Computed values

formula & space group & case & method & remark & energy relative to the rocksalt structure [meV/atom] \\
\hline
YN & P$\bar{6}$m2 & - & DFT (PBE) & - & 472.4 \\
AgCl & P6$_{3}$/mmc & - & DFT (r2SCAN) & - & 37.72 \\
zinc-blende NbN & - & - & PET-OMAD-S (machine-learned potential) & - & 319.7 \\
GeTe & P6$_{3}$/mmc & - & DFT (r2SCAN) & doubtful: it includes the strain energy of another functional's geometry & 64.72 \\
zinc-blende LiCl & - & - & PET-OMAD-S (machine-learned potential) & - & 20.07 \\
CuCl & P4/nmm & - & DFT (r2SCAN) & doubtful: it includes the strain energy of another functional's geometry & -70.03 \\
WC-type HfN & - & - & DFT (PBE) & doubtful: it includes the strain energy of another functional's geometry & 381.6 \\
zinc-blende SrO & - & - & DFT-LDA & - & 219.7 \\
ZrN & P6$_{3}$/mmc & started as P-3m1 & PET-OMat-S (machine-learned potential) & - & 46.39 \\
MgO & Pm-3n & - & PBE+D3(BJ) & - & 275.1 \\
GeSb & P4/mmm & - & DFT (r2SCAN) & doubtful: it includes the strain energy of another functional's geometry & 100.2 \\
PbSe & Cmcm & - & PET-OMat-S (machine-learned potential) & doubtful: it includes the strain energy of another functional's geometry & 49.96 \\